Computed values

1. HfTi<sub>2</sub>VO<sub>8</sub> (Cm, #8): PBE (remark: doubtful: it includes the strain energy of another functional's geometry) formation energy -2.98 eV per atom